Calculated properties

Cu₂CdSiSe₂S₂ (Fmm2), holes by HSE06 with spin–orbit coupling → peak τ-scaled power factor σS²/τ at 300 K 29 ×10¹⁰ W/(m K² s), peak τ-scaled power factor σS²/τ at 600 K 69 ×10¹⁰ W/(m K² s), peak τ-scaled power factor σS²/τ at 900 K 93 ×10¹⁰ W/(m K² s)
Sr3Ga2N4 (Pnna), holes by r2SCAN with spin–orbit coupling → peak τ-scaled power factor σS²/τ at 600 K 18 ×10¹⁰ W/(m K² s)
β-K₂Te₂ (P6₃/mmc), holes by r2SCAN with spin–orbit coupling (remark: The undoped crystal's own electrons and holes change the coefficient by 10 μV/K or more up to 10¹⁹ per cm³ at 900 K, and the second set's often at heavier doping and lower temperature too. Those values hang on the gap, and on giving electrons and holes the same relaxation time. r2SCAN usually makes a gap too narrow. HSE06 gives these bands a gap of 1.19 eV) → peak τ-scaled power factor σS²/τ at 600 K 8.2 ×10¹⁰ W/(m K² s), peak τ-scaled power factor σS²/τ at 900 K 13 ×10¹⁰ W/(m K² s)
Sr₂Zn₂Sb₂O (P6₃/mmc), holes by r2SCAN with spin–orbit coupling (remark: The undoped crystal's own electrons and holes change the coefficient by 10 μV/K or more up to 10¹⁸ per cm³ at 900 K, and the second set's often at heavier doping and lower temperature too. Those values hang on the gap, and on giving electrons and holes the same relaxation time. r2SCAN usually makes a gap too narrow. HSE06 gives these bands a gap of 0.94 eV) → peak τ-scaled power factor σS²/τ at 300 K 2.4 ×10¹⁰ W/(m K² s)
57R-SiC (R3m), electrons by HSE06 with spin–orbit coupling → maximum power factor divided by relaxation time at 300 K with a Seebeck coefficient magnitude of at least 100 μV/K 4.2 ×10¹⁰ W/(m K² s), maximum power factor divided by relaxation time at 600 K with a Seebeck coefficient magnitude of at least 100 μV/K 27 ×10¹⁰ W/(m K² s)
GaAl₂(PO₄)₃ (C2), holes by r2SCAN with spin–orbit coupling (remark: The holes are so heavy that they may hop rather than move in bands, which the calculation assumes) → peak τ-scaled power factor σS²/τ at 300 K 9.8 ×10¹⁰ W/(m K² s), peak τ-scaled power factor σS²/τ at 600 K 10 ×10¹⁰ W/(m K² s), peak τ-scaled power factor σS²/τ at 900 K 10 ×10¹⁰ W/(m K² s)
strontium tin bismuth phosphide (Sr₂SnBiP) (P2₁/m), electrons by HSE06 with spin–orbit coupling → maximum power factor divided by relaxation time at 900 K with a Seebeck coefficient magnitude of at least 100 μV/K 31 ×10¹⁰ W/(m K² s)
tetragonal Cu₂S, electrons by HSE06 with spin–orbit coupling → peak τ-scaled power factor σS²/τ at 300 K 8.1 ×10¹⁰ W/(m K² s), peak τ-scaled power factor σS²/τ at 900 K 51 ×10¹⁰ W/(m K² s)
sodium zinc arsenide (NaZnAs) (P4/nmm), holes by HSE06 with spin–orbit coupling → peak τ-scaled power factor σS²/τ at 300 K 17 ×10¹⁰ W/(m K² s), peak τ-scaled power factor σS²/τ at 600 K 52 ×10¹⁰ W/(m K² s), peak τ-scaled power factor σS²/τ at 900 K 84 ×10¹⁰ W/(m K² s)
Lu₃BC₃ (Cmcm), electrons by r2SCAN with spin–orbit coupling (remark: The undoped crystal's own electrons and holes change the coefficient by 10 μV/K or more up to 10²¹ per cm³ at 300 K, up to 10²¹ at 600 K and up to 10²¹ at 900 K, and the second set's often at heavier doping and lower temperature too. Those values hang on the overlap, and on giving electrons and holes the same relaxation time. r2SCAN can close a real gap) → peak τ-scaled power factor σS²/τ at 300 K 0.28 ×10¹⁰ W/(m K² s)
ReP3 (Pnma), electrons by HSE06 with spin–orbit coupling → peak τ-scaled power factor σS²/τ at 300 K 10 ×10¹⁰ W/(m K² s), peak τ-scaled power factor σS²/τ at 600 K 33 ×10¹⁰ W/(m K² s), peak τ-scaled power factor σS²/τ at 900 K 57 ×10¹⁰ W/(m K² s)
Ba₂SiS₄ (Pnma), electrons by HSE06 with spin–orbit coupling → peak τ-scaled power factor σS²/τ at 900 K 29 ×10¹⁰ W/(m K² s)